Computed values

Within r2SCAN molecular dynamics, the recoil ejection of H2O from the surface of rearranged form of amorphous HfO2 with F, then modified (added HF: 1.7 per nm²) (kick along the outward normal to the group H2O as a whole, which has 1 O-Hf bond to the surface and whose O lies 0.58 Å below the highest atom, 1.19 nm² cell at 0 K, one trajectory after a recoil of 1.717 eV) (remark: may be off, as the trajectory didn't conserve energy well; a learned potential made the glass) is found to have a rise of the H2O (at 13.3 fs) of 0.54 Å, a rise of the H2O (at 28.3 fs) of 1.02 Å, a rise of the H2O (at 47.8 fs) of 1.52 Å and a rise of the H2O (at 71.8 fs) of 2.00 Å.